[CCSD(T)//ωB97X-D3(BJ)] gaseous NbF4(NCO), name: tetrafluoro(isocyanato)niobium (remark: not checked against measurements): first vertical ionization energy = 12.31 eV, adiabatic ionization potential = 10.80 eV, vertical electron affinity EA_v = 1.66 eV, adiabatic electron affinity = 2.41 eV, vertical photodetachment energy of the anion = 3.04 eV
[PBE0-D3(BJ)//ωB97X-D3(BJ)] gaseous Ru(acac)2(cod), name: bis(acetylacetonato)(1,5-cyclooctadiene)ruthenium (remark: not checked against measurements): first vertical ionization energy = 6.60 eV, adiabatic ionization potential = 6.27 eV, adiabatic electron affinity = 0.80 eV, vertical photodetachment energy of the anion = 2.23 eV
[r2SCAN-D4//ωB97X-D3(BJ)] gaseous B(iPr)3, name: triisopropylborane (remark: this method's mean absolute error is over its lab check's limit): first vertical ionization energy = 8.85 eV
[CCSD(T)//ωB97X-D3(BJ)] gaseous Pt(CO)3, name: tricarbonylplatinum (remark: not checked against measurements): first vertical ionization energy = 9.32 eV, vertical electron affinity EA_v = 1.01 eV, adiabatic electron affinity = 1.24 eV, vertical photodetachment energy of the anion = 1.29 eV
[r2SCAN-D4//ωB97X-D3(BJ)] gaseous GeMe3(dmp), name: (3-dimethylaminopropyl)trimethylgermane (remark: not checked against measurements): first vertical ionization energy = 7.87 eV, IE_ad (rearranged cation structure) = 7.05 eV
[PBE0-D3(BJ)//ωB97X-D3(BJ)] gaseous YEt2(NH2), name: amidodiethylyttrium (remark: not checked against measurements): first vertical ionization energy = 7.48 eV, IE_ad (rearranged cation structure) = 6.86 eV, EA (adiabatic, to the rearranged anion) = 0.43 eV, anion VDE (rearranged anion structure) = 0.79 eV
[PBE0-D3(BJ)//ωB97X-D3(BJ)] gaseous MnCp(CO)2(OH2), name: aquadicarbonyl(cyclopentadienyl)manganese (remark: not checked against measurements): first vertical ionization energy = 6.68 eV, vertical electron detachment energy of the weakly bound anionic fragment complex = 2.01 eV
[ωB97M-V//ωB97X-D3(BJ)] gaseous NbCl4(OiPr), name: tetrachloro(isopropoxo)niobium (remark: not checked against measurements): first vertical ionization energy = 10.56 eV, vertical electron affinity EA_v = 1.93 eV, adiabatic electron affinity = 2.96 eV, vertical photodetachment energy of the anion = 3.21 eV
[PBE0-D3(BJ)//ωB97X-D3(BJ)] gaseous MoCl5(NiPr2), name: pentachloro(diisopropylamido)molybdenum (remark: not checked against measurements): first vertical ionization energy = 8.51 eV, vertical electron affinity EA_v = 3.51 eV, adiabatic electron affinity = 4.13 eV, vertical photodetachment energy of the anion = 4.26 eV
[B2GP-PLYP-D3(BJ)//ωB97X-D3(BJ)] gaseous Sc(NMe2)2(OH), name: bis(dimethylamido)(hydroxo)scandium (remark: not checked against measurements): first vertical ionization energy = 7.73 eV, adiabatic ionization potential = 7.17 eV, adiabatic electron affinity = 0.20 eV, vertical photodetachment energy of the anion = 0.50 eV
[ωB97M-V//ωB97X-D3(BJ)] gaseous Cu(acac)(NMe3), name: (acetylacetonato)(trimethylamine)copper (remark: not checked against measurements; the double hybrid and the other functionals disagree): first vertical ionization energy = 6.80 eV, adiabatic ionization potential = 6.36 eV
[B2GP-PLYP-D3(BJ)//ωB97X-D3(BJ)] gaseous Sn(MeCp)2, name: bis(methylcyclopentadienyl)tin (remark: not checked against measurements): first vertical ionization energy = 7.52 eV, IE_ad (rearranged cation structure) = 7.01 eV, EA (adiabatic, to the rearranged anion) = 0.26 eV, anion VDE (rearranged anion structure) = 1.36 eV
[B2GP-PLYP-D3(BJ)//ωB97X-D3(BJ)] gaseous Cu(nacnac)(NCMe), name: (acetonitrile)(N,N'-dimethyl-2,4-pentanediiminato)copper (remark: not checked against measurements; spin-contaminated): first vertical ionization energy = 6.73 eV, IE_ad (rearranged cation structure) = 6.24 eV
[CCSD(T)//ωB97X-D3(BJ)] gaseous ScCl2(NMe2), name: dichloro(dimethylamido)scandium (remark: not checked against measurements): first vertical ionization energy = 8.99 eV, adiabatic ionization potential = 8.35 eV, vertical electron affinity EA_v = 0.81 eV, adiabatic electron affinity = 1.02 eV, vertical photodetachment energy of the anion = 1.21 eV